First-principles data

We ran Boltzmann equation in r2SCAN on Ag3ScCl6 [R-3] and found that its mean relative phonon linewidth at 300 K (BTE, r2SCAN) is 25.70 %. When As2Te2Se [R-3m] is calculated with Boltzmann equation in r2SCAN+D4, the mean relative phonon linewidth at 300 K (BTE, r2SCAN) is 15.70 %. When CsNO3 [Pmmn] is calculated with Boltzmann equation in r2SCAN+rVV10, the mean relative phonon linewidth at 300 K (BTE, r2SCAN) is 34.41 %. We ran Boltzmann equation in r2SCAN on ordered SnTe0.875Se0.125 [R3m] (temperature: 300) and found that its mean relative phonon linewidth at 300 K (BTE, r2SCAN) is 3.68 %. We ran Boltzmann equation in r2SCAN on Y4Ga2O [I4/mmm] (temperature: 300) and found that its mean relative phonon linewidth at 300 K (BTE, r2SCAN) is 22.18 %. When MnGe2Se4 [R-3m] is calculated with Boltzmann equation in r2SCAN+rVV10, the mean relative phonon linewidth at 300 K (BTE, r2SCAN) is 1.37 %. We ran Boltzmann equation in r2SCAN on matlockite PbClF and found that its mean relative phonon linewidth at 300 K (BTE, r2SCAN) is 10.77 %. When anilite (Cu7S4) is calculated with Boltzmann equation in r2SCAN, the mean relative phonon linewidth at 300 K (BTE, r2SCAN) is 14.72 %. We ran Boltzmann equation in r2SCAN on W5N6 [P63/mcm] (temperature: 300, grain: 20) and found that its mean relative phonon linewidth at 300 K (BTE, r2SCAN) is 0.79 % and its fraction of the phonon thermal conductivity carried by interband tunneling at 300 K (r2SCAN BTE) is 3.32 %. We ran Boltzmann equation in r2SCAN+rVV10 on Cu3GaTe4 [I-42m] (temperature: 300, grain: 20) and found that its mean relative phonon linewidth at 300 K (BTE, r2SCAN) is 1.15 % and its fraction of the phonon thermal conductivity carried by interband tunneling at 300 K (r2SCAN BTE) is 0.91 %. When HgTe [F-43m] is calculated with Boltzmann equation in r2SCAN+rVV10, the mean relative phonon linewidth at 300 K (BTE, r2SCAN) is 10.73 %. We ran Boltzmann equation in r2SCAN+rVV10 on KNO3 phase II and found that its mean relative phonon linewidth at 300 K (BTE, r2SCAN) is 23.79 %. When SiSe [Cmc21] is calculated with Boltzmann equation in r2SCAN+rVV10, the mean relative phonon linewidth at 300 K (BTE, r2SCAN) is 1.37 %. When GdGaCl [R-3m] (temperature: 300) is calculated with Boltzmann equation in r2SCAN+rVV10, the mean relative phonon linewidth at 300 K (BTE, r2SCAN) is 1.00 % and the fraction of the phonon thermal conductivity carried by interband tunneling at 300 K (r2SCAN BTE) is 1.03 %. When NiAsO3 [P-31m] (temperature: 300) is calculated with Boltzmann equation in r2SCAN, the mean relative phonon linewidth at 300 K (BTE, r2SCAN) is 1.37 % and the fraction of the phonon thermal conductivity carried by interband tunneling at 300 K (r2SCAN BTE) is 1.30 %. When SrSn3Se4 [Pm] is calculated with Boltzmann equation in r2SCAN+rVV10, the mean relative phonon linewidth at 300 K (BTE, r2SCAN) is 9.41 %.